Computed values

trigonal YOF, Si replacing O (SiO) by HSE (remark: this charge state isn't settled) → d_min(Si–Y), q = -2 2.53 Å, off-centre displacement of the Si atom at charge -2 0.65 Å, d_min(Si–Y), q = -3 2.54 Å, off-centre displacement of the Si atom at charge -3 0.67 Å